DFT results

triclinic Sc$_3$NbMn$_8$ (space group No. 1) by r²SCAN -> states at the Fermi level 0.85 per eV per atom
monoclinic Ca$_8$Rh$_2$Zn (space group No. 8) by r²SCAN -> states at the Fermi level 0.57 per eV per atom
CaSc2Ni2 (space group P4/mbm) by r²SCAN -> states at the Fermi level 0.75 per eV per atom
Pd8Bi2Sb (space group Immm) by r²SCAN -> states at the Fermi level 0.42 per eV per atom